First-principles data

Sc2PbZrO6 [R3] was studied in DFT-r2SCAN, where its calculated smallest direct gap equals 3.627 eV.

Within DFT-HSE06, NaAgTa2N4 [P1] (under 2 GPa) is found to have a calculated smallest direct gap of 2.919 eV.

TaNbI6Br2 [C2] (+1.5% strain applied along the [010] axis) was studied in HSE06+D3, where its calculated smallest direct gap equals 1.136 eV, its energy difference ΔE with respect to the unstrained lattice equals 1.515 meV atom⁻¹ and its uniaxial normal stress (compression negative) equals 0.932 GPa.

LaGaN2 [P3121] (-3.6% uniaxial strain along [0001], other dimensions held) was studied in DFT-r2SCAN, where its calculated smallest direct gap equals 3.349 eV.

K5PtCuO2 [P4/mmm] (using the K5PtAuO2 cell parameters) was studied in DFT-r2SCAN (remark: doubtful: the gap is so narrow that the bands may be crossed or inverted), where its calculated smallest direct gap equals 0.200 eV.

Within DFT (LDA), C10H8N2 [P21/c] is found to have a calculated smallest direct gap of 3.127 eV.

Within r2SCAN+D4, HgO [P3221] (-1.5% biaxial strain in the (10-10) plane) is found to have a calculated smallest direct gap of 1.802 eV.

C6H4ClBi3 [P-1] was studied in r2SCAN+D3(BJ), where its calculated smallest direct gap equals 0.662 eV.

Ba5Sb2OS [P4/mmm] was studied in r2SCAN0, where its calculated smallest direct gap equals 1.948 eV.

Hg2Zn4SeTe5 [P3m1] was studied in DFT-HSE06, where its calculated smallest direct gap equals 0.586 eV and its directionally averaged hole effective mass (harmonic mean) equals 0.183 mₑ.

Within DFT-PBEsol, Mg3Be4STe6 [R3m] is found to have a calculated smallest direct gap of 1.865 eV.

Within DFT-r2SCAN, Ga4Y3N7 [R3m] is found to have a calculated smallest direct gap of 1.652 eV.

Within r2SCAN+D3(BJ)-ATM, Y3NbO7 [Pnma] is found to have a calculated smallest direct gap of 3.492 eV.

Within rVV10, C6H8N2O3 [C2/c] (under 6 GPa) is found to have a calculated smallest direct gap of 2.913 eV.

TiSHCl [R3m] (ε_biax = -1.6% in the (0001) plane) was studied in DFT (LDA), where its calculated smallest direct gap equals 1.515 eV.

Within LAK, Ge5Si2 [R3m] (under 1.5 GPa) is found to have a calculated smallest direct gap of 1.128 eV.